Calculated properties

According to RPBE, Ga₃N₂P in P6₃mc has a calculated energy gap of 0.0 eV. According to PBE, MgZnO₂ in R3m (at 4 GPa) has a calculated energy gap of 1.8 eV. Experiment gives Mg0.5Zn0.5O (alloy) a band gap of 4.5 eV (film).